DFT (r2SCAN) run on Ag2GeMnS4 (Pna21, No. 33) finished: ΔE to next VB (same spin) = 0.00 eV
r²SCAN+rVV10 run on Ce3Se8Tl3Zr (R-3m, No. 166) finished: ΔE to next VB (same spin) = 0.00 eV, separation of the valence-band edges of the two spin channels = 0.66 eV
DFT (r2SCAN) run on CsF4Hg (C2/c, No. 15) finished: ΔE to next VB (same spin) = 0.00 eV
r²SCAN+U run on NiO10Te2V2 (P-1, No. 2) finished: ΔE to next VB (same spin) = 0.23 eV